DFT results

crystal; system; theory; result
transition state of the gas-phase ligand exchange SiH(CH3)2(N(CH3)2) + Al(CH3)3 → Si(CH3)3(N(CH3)2) + AlH(CH3)2; singlet-state reaction; ωB97X-D3(BJ); "r(Al–H) for the bond being formed 2.23 Å; Mayer bond order of the forming Al-H bond 0.15"
the gas-phase protolysis AlH(CH3)2 + (CH3)2NNH2 → Al(CH3N(CH3)NH)(CH3)2 + H2; -; ωB97X-D3(BJ); "R_Al–H (reacting bond in reactant 1) 1.59 Å; Al-H Mayer BO (reacting bond, reactant 1) 0.94; atomic charge of Al in the first reactant from Hirshfeld population analysis 0.55 e; R_H–N (reacting bond in reactant 2) 1.01 Å; Mayer bond order of the second reactant's reacting hydrogen–nitrogen bond 0.99"
gas-phase ligand exchange MnCp2 + AlH3 → MnHCp + AlH2Cp; -; ωB97X-D3(BJ); "R_Al–H (reacting bond in reactant 2) 1.59 Å; Mayer bond order of the second reactant's reacting aluminum–hydrogen bond 0.95; Hirshfeld atomic charge q(Al) in the second reactant 0.49 e"
the transition state of the gas-phase protolysis AlH(CH3)2 + CH3SH → Al(CH3S)(CH3)2 + H2; singlet path; ωB97X-D3(BJ); "Al···H separation in the bond undergoing cleavage 1.74 Å; Al–H Mayer BO (bond being broken) 0.57; H···S separation in the bond undergoing cleavage 1.58 Å; H–S Mayer BO (bond being broken) 0.49; r(Al–S) for the bond being formed 2.38 Å; Mayer bond order of the forming Al-S bond 0.66"